DFT results

With SevenNet-l3i5 (machine-learned potential), we obtain for WMoN2 (P3m1) a lowest optical phonon at the zone centre (negative if imaginary) of 60.73 cm⁻¹.
Calculations on a (100)-oriented surface of IrCoSi2 (P21) (film thickness 4.6 Å) with PBEsol yield an electron affinity of 4.74 eV.
With PBE+D3(BJ), we obtain for Hf2TiSe6 (R-3) a lattice constant a of 6.314 Å, a lattice constant c of 18.00 Å, a density of 7.042 g/cm³, a mean distance to the nearest neighbour of 2.596 Å and a mean spacing of the layers of 6.002 Å.
With r²SCAN+D3(BJ)-ATM, we obtain for the (10-10) surface of Cu2InAlO4 (P-3m1) (5.3 Å film) an ionization energy of 4.95 eV.